formation of CH3C(O)CHC(CH2)O* and H* from acac* on the Rh(100) slab, acac: acetylacetonate
functional: harmonic transition-state theory on r2SCAN+rVV10//rev-vdW-DF2
remark: the same calculation in rev-vdW-DF2 missed its lab check on barriers
lg(k_fwd/s⁻¹) at 200 °C: 11.2
lg(k_fwd/s⁻¹) at 300 °C: 11.3
lg(k_fwd/s⁻¹) at 400 °C: 11.4
log10 of the reverse rate coefficient in s⁻¹ per surface site at 300 °C, for unit coverages of the reacting species: 6.0

surface reaction MoOF4_ads → MoF4_ads + O_ads on Mo(110) with 10.7 × 10¹⁴ cm⁻² of preadsorbed F, slab cell with a surface area of 1.12 nm²
functional: harmonic transition-state theory on optB88-vdW//rev-vdW-DF2
remark: the same calculation in rev-vdW-DF2 missed its lab check on clean surfaces' barriers; the layer rearranges into a higher form than its reference, and a lower one may exist; an adsorbed state may be short-lived; the layer has a lower arrangement that the search missed; the barrier may be far too high, as the top wasn't joined to the reactant; no saddle, as the path falls straight to the products; may be too fast, as any rise to the separated fragments isn't counted
lg(k_fwd/s⁻¹) at 200 °C: 8.3
lg(k_fwd/s⁻¹) at 300 °C: 9.1
lg(k_fwd/s⁻¹) at 400 °C: 9.6

reaction Ir(hfac)(CO)2* + H* → Ir(CO)2* + Hhfac* on Ir(211), Hhfac: hexafluoroacetylacetone (enol), hfac: hexafluoroacetylacetonate
functional: harmonic transition-state theory on optB88-vdW//rev-vdW-DF2
remark: the same calculation in rev-vdW-DF2 missed its lab check on barriers; the path may rise further; only an estimate, as no saddle converged
log10 of the forward rate coefficient in s⁻¹ per surface site at 200 °C, for unit coverages of the reactants: -0.1
log10 of the forward rate coefficient in s⁻¹ per surface site at 300 °C, for unit coverages of the reactants: 2.3
log10 of the forward rate coefficient in s⁻¹ per surface site at 400 °C, for unit coverages of the reactants: 4.0
log10 of the reverse rate coefficient in s⁻¹ per surface site at 300 °C, for unit coverages of the reacting species: 0.8

the reaction AlH(CH2CHCH2)* → AlH* + CH2CHCH2* on Al-terminated NiAl(100)
functional: harmonic transition-state theory on rev-vdW-DF2
remark: this method missed its lab check on barriers; no saddle, as the path falls straight to the products
lg(k_fwd/s⁻¹) at 200 °C: 12.6
lg(k_fwd/s⁻¹) at 300 °C: 12.7
lg(k_fwd/s⁻¹) at 400 °C: 12.7
log10 of the reverse rate coefficient in s⁻¹ per surface site at 300 °C, for unit coverages of the reacting species: 5.8

RuOF4* → RuOF3* + F* on Ru(0001) precovered with 5.9 CH3/nm², slab cell with a surface area of 1.02 nm²
functional: harmonic transition-state theory on rev-vdW-DF2
remark: this method missed its lab check on clean surfaces' barriers; the saddle has no imaginary mode on a rigid slab; may be too fast, as any rise to the separated fragments isn't counted
lg(k_fwd/s⁻¹) at 200 °C: 9.1
lg(k_fwd/s⁻¹) at 300 °C: 9.9
lg(k_fwd/s⁻¹) at 400 °C: 10.4